First-principles data

Crystal & Space group & System & Method & Remark & Result & experiment \\
\hline
monoclinic GaSc₂S & C2/m & - & DFT-r2SCAN & - & density of states within about 0.4 eV of the Fermi energy 0.379 states/eV per atom; ω_max(Γ) of the simulation cell 331.2 cm^-1 & - \\
trigonal Mo₂B & P3̄1m & - & DFT-r2SCAN & - & density of states within about 0.4 eV of the Fermi energy 0.503 states/eV per atom; ω_max(Γ) of the simulation cell 697.0 cm^-1 & - \\
orthorhombic Mo₂BaO₄ & Cmcm & - & DFT-PBEsol & - & density of states within about 0.4 eV of the Fermi energy 0.314 states/eV per atom; Hill-averaged shear modulus GH 104.5 GPa; Hill-averaged Young's modulus 267.6 GPa; ω_max(Γ) of the simulation cell 590.3 cm^-1; Voigt-Reuss-Hill Poisson ratio ν_VRH 0.281; longitudinal sound speed in the polycrystalline material 6.691 km/s & - \\
tetragonal PtMn₃ & P4mm & - & DFT-HSE06 & not the ground state & density of states within about 0.4 eV of the Fermi energy 0.297 states/eV per atom; maximum local spin moment 4.410 μB & PtMn3 (phase not stated): ordered moment = 3 μB (for Mn, 77 K, atomically ordered) \\
tetragonal SnCa₈GeP₂ & I4/mmm & at 1 GPa & DFT-HSE06 & - & density of states within about 0.4 eV of the Fermi energy 0.326 states/eV per atom & - \\
monoclinic Nb₂HfC₂ & C2/m & - & mBEEF & - & density of states within about 0.4 eV of the Fermi energy 0.310 states/eV per atom & - \\
monoclinic HfHgLaSb₃ & P2₁/m & - & r²SCAN+D3(BJ) & - & density of states within about 0.4 eV of the Fermi energy 0.339 states/eV per atom & - \\
monoclinic GaAl₂Zn₆V₃ & C2/m & at 6 GPa & BEEF-vdW & - & density of states within about 0.4 eV of the Fermi energy 0.395 states/eV per atom & - \\
orthorhombic Al₃Ni₆Ti₂Ta & Immm & - & optB86b-vdW & - & density of states within about 0.4 eV of the Fermi energy 0.746 states/eV per atom & - \\
rhombohedral Au₂PtBa₃As₃ & R32 & - & HSE12 & - & density of states within about 0.4 eV of the Fermi energy 0.162 states/eV per atom; Hill-averaged shear modulus GH 32.39 GPa; Hill-averaged Young's modulus 82.71 GPa; ω_max(Γ) of the simulation cell 204.8 cm^-1; mixing energy relative to BaAuAs and BaPtAs in the P6̄m2 structure -7.314 meV per atom; Voigt-Reuss-Hill Poisson ratio ν_VRH 0.277 & - \\
GaBNSb & Cm & - & optB88-vdW & - & density of states within about 0.4 eV of the Fermi energy 0.141 states/eV per atom & - \\
tetragonal ZnRh₅ & P4/mmm & - & SOGGA & - & density of states within about 0.4 eV of the Fermi energy 1.189 states/eV per atom & - \\
monoclinic PbSnIn₈ & C2/m & - & DFT (LDA) & - & density of states within about 0.4 eV of the Fermi energy 0.444 states/eV per atom; mixing energy relative to In₄Sn and In₄Pb in the C2/m structure 0.354 meV per atom & - \\
orthorhombic Pd₂Ti₃Zr & Amm2 & - & LDA (VWN) & - & density of states within about 0.4 eV of the Fermi energy 0.824 states/eV per atom & - \\
monoclinic Sn₄SeS₅ & Pm & - & DFT (LDA) & - & density of states within about 0.4 eV of the Fermi energy 0.338 states/eV per atom; mixing energy relative to Sn₂Se₃ and Sn₂S₃ in the R3̄m structure -1.581 meV per atom & - \\
cubic PtIrNb₆ & Pm3̄ & - & TPSS & - & density of states within about 0.4 eV of the Fermi energy 0.907 states/eV per atom & - \\
orthorhombic GaAlNb₂Zr₂ & Cmcm & - & DFT (LDA) & - & density of states within about 0.4 eV of the Fermi energy 0.822 states/eV per atom & - \\
monoclinic AlRh₂Si₂ & C2/m & - & DFT (LDA) & - & density of states within about 0.4 eV of the Fermi energy 0.250 states/eV per atom & - \\
monoclinic SnGa₂Ag₄Sr₂Si & C2 & - & optPBE-vdW & - & density of states within about 0.4 eV of the Fermi energy 0.414 states/eV per atom & - \\
tetragonal AuK₂Cl₄ & P4/mmm & - & HSEsol & doubtful: a missing or small moment may come from starting with too little spin, or none & density of states within about 0.4 eV of the Fermi energy 0.308 states/eV per atom & - \\
orthorhombic Al₃Cu₃IrNi₂Hf₃ & Imm2 & - & DFT (LDA) & - & density of states within about 0.4 eV of the Fermi energy 0.480 states/eV per atom & - \\
tetragonal Mo₂Ge & I4/mcm & - & DFT-PBEsol & - & density of states within about 0.4 eV of the Fermi energy 0.822 states/eV per atom; ω_max(Γ) of the simulation cell 343.8 cm^-1 & - \\
triclinic Ti₃Te₄S₂ & P1 & - & rVV10 & - & density of states within about 0.4 eV of the Fermi energy 0.767 states/eV per atom; ω_max(Γ) of the simulation cell 344.7 cm^-1 & - \\
Y2GeS & R-3m & - & TPSS & - & density of states within about 0.4 eV of the Fermi energy 0.294 states/eV per atom & - \\
orthorhombic PbSi₇C₂Ge₆ & Imm2 & - & DFT (LDA) & - & density of states within about 0.4 eV of the Fermi energy 0.216 states/eV per atom & - \\
orthorhombic Ni₂PdFeB₂ & Fmm2 & - & optB88-vdW & not the ground state & density of states within about 0.4 eV of the Fermi energy 0.775 states/eV per atom; spin polarization around the Fermi energy -29.36 %; maximum local spin moment 1.996 μB & - \\
hexagonal CsNa₂ & P6₃/mmc & - & DFT-PBEsol & - & density of states within about 0.4 eV of the Fermi energy 0.653 states/eV per atom; Hill-averaged shear modulus GH 2.72 GPa; Hill-averaged Young's modulus 6.86 GPa; second-order elastic constant C11 8.42 GPa; second-order elastic constant C12 3.03 GPa; second-order elastic constant C13 2.64 GPa & - \\
orthorhombic Zr₃Mg & Fmmm & - & DFT-HSE06 & - & density of states within about 0.4 eV of the Fermi energy 0.761 states/eV per atom & - \\
cubic Cr₇V & Pm3̄ & - & DFT-PBEsol & - & density of states within about 0.4 eV of the Fermi energy 0.854 states/eV per atom; Hill-averaged shear modulus GH 108.5 GPa; Hill-averaged Young's modulus 286.2 GPa; ω_max(Γ) of the simulation cell 345.5 cm^-1; mixing energy relative to Cr and V in the Pm3̄n structure 10.14 meV per atom; Voigt-Reuss-Hill Poisson ratio ν_VRH 0.319 & - \\
In5AlN3P3 & P3m1 & +5.4% shear strain between [0001] and [1-100] & HSE12s & - & density of states within about 0.4 eV of the Fermi energy 0.038 states/eV per atom; strain energy per atom 6.252 meV per atom; shearing stress 1.932 GPa & - \\
trigonal Rh₉V₂Hf & P3̄m1 & - & DFT-PBEsol & - & density of states within about 0.4 eV of the Fermi energy 0.718 states/eV per atom & - \\
Sc2Co4BCSi2 & Amm2 & - & DFT-HSE06 & - & density of states within about 0.4 eV of the Fermi energy 0.244 states/eV per atom; Hill-averaged shear modulus GH 139.4 GPa; Hill-averaged Young's modulus 342.2 GPa; ω_max(Γ) of the simulation cell 551.1 cm^-1; mixing energy relative to ScCo₂BSi and ScCo₂CSi in the I4mm structure -5.847 meV per atom; Voigt-Reuss-Hill Poisson ratio ν_VRH 0.227 & - \\